According to rev-vdW-DF2, the reaction COOH* → CO* + OH* on Si-terminated tetragonal MoSi2(112) (remark: this method missed its lab check) has a forward activation barrier from the adsorbed reactant of 0.69 eV.

According to LAK on r2SCAN geometries, a Zn atom (neighbours O at 1.92, 1.99, 2.06 and 2.11 Å; H at 1.67 Å; nearest metal Zn at 2.82 Å; 1.67 Å from the defect) at interstitial H (charge 0; as H on metal; nearest metals Zn at 1.7 Å, Zn at 1.7 Å, Ga at 2.7 Å, Zn at 3.1 Å and In at 3.2 Å) in a-InGaZnO (In:Ga:Zn = 1:1:2) (remark: a learned potential made the glass; the structure isn't a minimum in HSE06; this form is never the stable one in HSE06) has a spin-up minus spin-down s-electron count in the atomic PAW sphere of -0.011 electrons, a spin-up minus spin-down p occupancy of the atom's PAW sphere of 0.002 electrons and a n_d↑ − n_d↓ in the atom's PAW sphere of 0.091 electrons.

According to ωB97M-V//ωB97X-D3(BJ), the gas-phase dissociative ionization e⁻ + SnMe3(NH2) → SnMe2(NH2) + CH3⁺ + 2 e⁻ (remark: not checked against measurements) has a reaction threshold energy from thermochemistry at 0 K of 12.61 eV.

At the B2GP-PLYP-D3(BJ)//ωB97X-D3(BJ) level, the appearance of Cl⁺ from gaseous MoCl₅(AsH₃) under electron impact (co-products: MoCl₄(AsH₃) + 2 e⁻) (remark: not checked against measurements) shows a reaction threshold energy from thermochemistry at 0 K of 14.88 eV.

According to PBEsol on r2SCAN geometries, Ru on Ti's site in amorphous Ti47N33O20 (mean over sites) (remark: not checked against measurements; a learned potential made the glass; sites were chosen for an easy hop of the host's atom) has an energy gained on bringing a Ti vacancy from far away to a neighbouring site of -0.35 eV, an activation barrier for a jump into an adjacent vacant Ti site of 1.16 eV and a ΔE_a vs Ti self-diffusion, vacancy hop (barrier difference − binding) of 0.46 eV.

According to PBEsol ΔSCF on r2SCAN+rVV10 geometries, a C atom (bonded to O and 2 C; one of 2 alike) of intact adsorbed acetylacetone (enol) on bare (110) face of GaAs (coverage 0.74 per nm²) (remark: not checked against measurements; less sure, as electrons probably drifted into a level that the hole pulls down) has a C 1s XPS chemical shift with respect to the C atom of gaseous acetylacetone that is bonded to O and 2 C and lies 1.25, 1.43 and 1.50 Å from its non-hydrogen neighbours of -1.12 eV.

At the r2SCAN + Boltzmann transport with a constant mean free path level, TlBi₂ (space group P6/mmm) (r2SCAN structure) (remark: not checked against measurements; without dispersion, so weakly bound layers or chains may lie too far apart; the lattice has imaginary phonons at 295 K in one or more functionals) shows a transverse orbital magnetoresistance Δρ/ρ at Bλ = 100 T nm (averaged over three axes) of 1.8 %, a transverse orbital magnetoresistance Δρ/ρ at Bλ = 1000 T nm (averaged over three axes) of 36 %, a three-axis-averaged longitudinal orbital magnetoresistance at Bλ = 100 T·nm of 0.56 % and a three-axis-averaged longitudinal orbital magnetoresistance at Bλ = 1000 T·nm of 8.5 %.

According to PBEsol ΔSCF on r2SCAN+rVV10 geometries, an Al atom (in AlCl2; bonded to 2 Cl, and to Si of the surface) of the adsorbed product of the step Si-H* + AlCl3 → Si-AlCl2* + HCl on Si(100)-(2×1), with one H on each dimer atom (coverage 0.85 per nm²) (remark: not checked against measurements; the product may have lower forms) has an Al 2p3/2 BE shift from Al with 3 bonded Cl neighbors in AlCl₃ vapor of -3.22 eV.

According to DFT (r2SCAN), the C54-TiSi₂(001)/C54-TiSi₂(001) interface containing N at an areal density of 3.4 × 10¹⁴ atoms/cm² (listed from the bottom up, close-packed rows parallel, with a the shortest axis and c the longest) (remark: an idealized interface) has a mean Bader net charge q of the N atoms in the interfacial layer of -2.22 e, a shortest nitrogen-silicon distance of 1.74 Å and a shortest nitrogen-titanium distance of 1.95 Å.

At the r2SCAN+rVV10 level, a freestanding ZrO₂ membrane with (001) faces and 4 cation layers, derived from the polar oIII polymorph (Pca2_1) (polar axis c, with 2 H2O taken up on each face and 1 × (H⁺ taken off on the positive face and H⁺ added on the negative face) per 27 Å² cell) (remark: not checked against measurements) shows an interplanar spacing of cation planes 1 and 2, indexed from the surface the polarization points toward of 2.536 Å, an interplanar spacing of cation planes 2 and 3, indexed from the surface the polarization points toward of 2.538 Å and an interplanar spacing of cation planes 3 and 4, indexed from the surface the polarization points toward of 2.527 Å.

According to RPBE on r2SCAN+rVV10 geometries, single Sr atom on freestanding single-vacancy (SV) graphene, one C atom removed (remark: the same calculation in r2SCAN+rVV10 missed its lab check) has a depth of the deepest binding site below the free-atom energy (positive if bound) of 2.97 eV, an E_TS (through-sheet penetration, free atom = 0) of 4.03 eV, a most favorable site energy, adatom on the perfect sheet as reference of -2.60 eV and an energy difference between the penetration transition state and an adatom on the pristine sheet, positive if the transition state is higher of 4.39 eV.

At the r2SCAN + harmonic transition-state theory level, nitrogen interstitial migration in Pd₂Si (space group P6̄2m) (in the fastest direction, along [001]) (remark: not checked against measurements; one saddle of the network is mostly a move of host atoms, with an assumed prefactor) shows a log₁₀ D (D in m²/s) at 100 °C of -21.5, a log₁₀ D (D in m²/s) at 400 °C of -14.9, a log₁₀ D (D in m²/s) at 800 °C of -11.9, an activation energy for diffusion from the Arrhenius slope at 400 °C of 1.08 eV and a base-10 logarithm of the Arrhenius prefactor for diffusion in m²/s at 400 °C of -6.8.